We ran PET-MAD, by classical dynamics at 300 K on BaCa2Lu2O6 (Cmcm) (temperature: 2400) and found that its linear expansion coefficient α at 300 K from uMLIP molecular dynamics is 13.3 ppm/K.
When B-Ta$_{2}$O$_{5}$ (temperature: 1200) is calculated with PET-MAD, by classical dynamics at 300 K, the linear expansion coefficient α at 300 K from uMLIP molecular dynamics is 6.0 ppm/K.
When TaBeB$_{2}$ (Pnma) (temperature: 1600) is calculated with PET-MAD, by classical dynamics at 300 K, the linear expansion coefficient α at 300 K from uMLIP molecular dynamics is 9.2 ppm/K.
We ran PET-MAD, by classical dynamics at 300 K on CsAlTiO$_{4}$ (F$\bar{4}$3m) (temperature: 1200) and found that its linear expansion coefficient α at 300 K from uMLIP molecular dynamics is -1.1 ppm/K.
We ran PET-MAD, by classical dynamics at 300 K on rock-salt LaAs (Fm$\bar{3}$m) (temperature: 800) and found that its linear expansion coefficient α at 300 K from uMLIP molecular dynamics is 13.8 ppm/K.
We ran PET-OMat, by classical dynamics at 300 K on NbFe$_{3}$Al$_{6}$ (Pmm2) (temperature: 1200) and found that its linear expansion coefficient α at 300 K from uMLIP molecular dynamics is 12.5 ppm/K.
When U$_{4}$FeSi$_{3}$ (I4/mcm) (temperature: 1600) is calculated with PET-OMat, by classical dynamics at 300 K, the linear expansion coefficient α at 300 K from uMLIP molecular dynamics is 9.0 ppm/K.
We ran PET-OMat, by classical dynamics at 300 K on VFeB3 (Cmcm) (temperature: 800) and found that its linear expansion coefficient α at 300 K from uMLIP molecular dynamics is 9.7 ppm/K.
When GdPt$_{2}$Si (Pnma) (temperature: 1200) is calculated with PET-OMat, by classical dynamics at 300 K, the linear expansion coefficient α at 300 K from uMLIP molecular dynamics is 13.9 ppm/K.
When Hf$_{5}$NiSb$_{3}$ (P6$_{3}$/mcm) (temperature: 1600) is calculated with PET-MAD, by classical dynamics at 300 K, the linear expansion coefficient α at 300 K from uMLIP molecular dynamics is 10.7 ppm/K.
We ran PET-MAD, by classical dynamics at 300 K on ThIr$_{2}$Si$_{2}$ (P4/nmm) (temperature: 1200) and found that its linear expansion coefficient α at 300 K from uMLIP molecular dynamics is 8.0 ppm/K.
We ran PET-MAD, by classical dynamics at 300 K on NaLiTa$_{2}$O$_{6}$ (Immm) (temperature: 800) and found that its linear expansion coefficient α at 300 K from uMLIP molecular dynamics is 15.7 ppm/K.
We ran PET-MAD, by classical dynamics at 300 K on Na$_{4}$SnO$_{3}$ (Cc) (temperature: 1200) and found that its linear expansion coefficient α at 300 K from uMLIP molecular dynamics is 25.2 ppm/K.
We ran PET-MAD, by classical dynamics at 300 K on CdGeO3 (I-4) (temperature: 800) and found that its linear expansion coefficient α at 300 K from uMLIP molecular dynamics is 4.1 ppm/K.
We ran PET-OMat, by classical dynamics at 300 K on U4BeSi3 (Pmm2) (temperature: 1200) and found that its linear expansion coefficient α at 300 K from uMLIP molecular dynamics is 9.0 ppm/K.
We ran PET-MAD, by classical dynamics at 300 K on RbK3Pd2C4 (P3m1) (temperature: 800) and found that its linear expansion coefficient α at 300 K from uMLIP molecular dynamics is 22.6 ppm/K.
When U$_{4}$BC$_{3}$ (C2/m) (temperature: 1600) is calculated with PET-OMat, by classical dynamics at 300 K, the linear expansion coefficient α at 300 K from uMLIP molecular dynamics is 6.7 ppm/K.
When MoO3 (P63) (temperature: 1200) is calculated with PET-MAD, by classical dynamics at 300 K, the linear expansion coefficient α at 300 K from uMLIP molecular dynamics is 7.1 ppm/K.
When B-V$_{2}$O$_{5}$ (C2/c) (temperature: 1600) is calculated with PET-MAD, by classical dynamics at 300 K, the linear expansion coefficient α at 300 K from uMLIP molecular dynamics is 9.1 ppm/K.
We ran PET-MAD, by classical dynamics at 300 K on Tl$_{2}$GeTe$_{3}$ (Pnma) (temperature: 800) and found that its linear expansion coefficient α at 300 K from uMLIP molecular dynamics is 30.2 ppm/K.
We ran PET-MAD, by classical dynamics at 300 K on MgOsGe2 (Cmcm, #63) (temperature: 1200) and found that its linear expansion coefficient α at 300 K from uMLIP molecular dynamics is 17.2 ppm/K.
When Na$_{2}$BeO$_{2}$ (Ibam) (temperature: 1200) is calculated with PET-MAD, by classical dynamics at 300 K, the linear expansion coefficient α at 300 K from uMLIP molecular dynamics is 25.4 ppm/K.
When BeMoO$_{4}$ (P3$_{1}$21) (temperature: 1200) is calculated with PET-MAD, by classical dynamics at 300 K, the linear expansion coefficient α at 300 K from uMLIP molecular dynamics is 23.3 ppm/K.
We ran PET-MAD, by classical dynamics at 300 K on LaPtAl (P21/m) (temperature: 1200) and found that its linear expansion coefficient α at 300 K from uMLIP molecular dynamics is 14.7 ppm/K.